Computed values

With derived from AMSET without the carriers' screening of phonons (r2SCAN's bands fitted to HSE06's, with spin-orbit coupling), and from the phonons' Boltzmann equation (r2SCAN+rVV10), we obtain for antifluorite Mg2Ge [Fm-3m] a maximum p-type thermoelectric figure of merit at room temperature (calculated κ_L) of 0.059.
Calculations on monoclinic YCu2ScTe4 [P2/m, monoclinic] with derived from AMSET without the carriers' screening of phonons (r2SCAN's bands fitted to HSE06's, with spin-orbit coupling), and from the phonons' Boltzmann equation (r2SCAN+rVV10) yield a maximum p-type thermoelectric figure of merit at room temperature (calculated κ_L) of 0.084.
Calculations on MgGa2N2 [R-3m] with derived from AMSET without the carriers' screening of phonons (r2SCAN's bands fitted to HSE06's, with spin-orbit coupling), and from the phonons' Boltzmann equation (r2SCAN) yield a maximum p-type thermoelectric figure of merit at room temperature (calculated κ_L) of 0.0218.
With derived from AMSET without the carriers' screening of phonons (r2SCAN's bands fitted to HSE06's, with spin-orbit coupling), and from the phonons' Boltzmann equation (r2SCAN), we obtain for SrCuAs [P63/mmc] a maximum p-type thermoelectric figure of merit at room temperature (calculated κ_L) of 0.0387.
Calculations on tetragonal CuHg2AlTe4 [I-4, tetragonal] (temperature: 300) with derived from AMSET without the carriers' screening of phonons (r2SCAN's bands fitted to HSE06's, with spin-orbit coupling), and from the phonons' Boltzmann equation (r2SCAN+rVV10) yield a maximum p-type thermoelectric figure of merit at room temperature (calculated κ_L) of 0.193.
Calculations on orthorhombic BiInTe [Pnma, orthorhombic] with derived from AMSET without the carriers' screening of phonons (r2SCAN's bands fitted to HSE06's, with spin-orbit coupling), and from the phonons' Boltzmann equation (r2SCAN+rVV10) yield a maximum p-type thermoelectric figure of merit at room temperature (calculated κ_L) of 0.1119.
With derived from AMSET without the carriers' screening of phonons (r2SCAN's bands fitted to HSE06's, with spin-orbit coupling), and from the phonons' Boltzmann equation (r2SCAN), we obtain for orthorhombic CdAlON [Pmc2_1, orthorhombic] a maximum p-type thermoelectric figure of merit at room temperature (calculated κ_L) of 0.0063.
With derived from AMSET without the carriers' screening of phonons (r2SCAN's bands fitted to HSE06's, with spin-orbit coupling), and from the phonons' Boltzmann equation (r2SCAN+U), we obtain for triclinic Pb5Ti5O14 [P1, triclinic] a maximum p-type thermoelectric figure of merit at room temperature (calculated κ_L) of 0.0267.
With derived from AMSET without the carriers' screening of phonons (r2SCAN's bands fitted to HSE06's, with spin-orbit coupling), and from the phonons' Boltzmann equation (r2SCAN), we obtain for tetragonal Cu2BeSiTe4 [I-42m, tetragonal] a maximum p-type thermoelectric figure of merit at room temperature (calculated κ_L) of 0.0333.
Calculations on monoclinic Cu2ZnSiSe2S2 [C2, monoclinic] with derived from AMSET without the carriers' screening of phonons (r2SCAN's bands fitted to HSE06's, with spin-orbit coupling), and from the phonons' Boltzmann equation (r2SCAN) yield a maximum p-type thermoelectric figure of merit at room temperature (calculated κ_L) of 0.046.
With derived from AMSET without the carriers' screening of phonons (r2SCAN's bands fitted to HSE06's, with spin-orbit coupling), and from the phonons' Boltzmann equation (r2SCAN+rVV10), we obtain for chalcopyrite MgSnP2 a maximum p-type thermoelectric figure of merit at room temperature (calculated κ_L) of 0.0214.
With derived from AMSET without the carriers' screening of phonons (r2SCAN's bands fitted to HSE06's, with spin-orbit coupling), and from the phonons' Boltzmann equation (r2SCAN+rVV10), we obtain for rhombohedral ordered Hg0.2Cd0.8Te [R3m, rhombohedral] a maximum p-type thermoelectric figure of merit at room temperature (calculated κ_L) of 0.0887.
Calculations on spinel MgSc2Te4 with derived from AMSET without the carriers' screening of phonons (r2SCAN's bands fitted to HSE06's, with spin-orbit coupling), and from the phonons' Boltzmann equation (r2SCAN+rVV10) yield a maximum p-type thermoelectric figure of merit at room temperature (calculated κ_L) of 0.0484.
Calculations on tetragonal Ga4GeSb2Se [I-42m, tetragonal] with derived from AMSET without the carriers' screening of phonons (r2SCAN's bands fitted to HSE06's, with spin-orbit coupling), and from the phonons' Boltzmann equation (r2SCAN+rVV10) yield a maximum p-type thermoelectric figure of merit at room temperature (calculated κ_L) of 0.055.